First-principles data

Formula	Space group	Functional	Remark	Mean Al–neighbor distance (3 nearest neighbors) [Å]
GaAl₃InIrNd	No. 69	DFT (PBEsol)	not the ground state	2.582